{"formula": "Be3ZnSTeSe2", "sg": "Cm", "xc": "r2SCAN+D4", "average volume per atom [Å³/atom]": 19}
{"formula": "M'-type YTaO₄(010) slab", "case": "11.1-Å-thick slab", "xc": "DFT (PBEsol)", "E_vac − E_VBM [eV]": 7.6}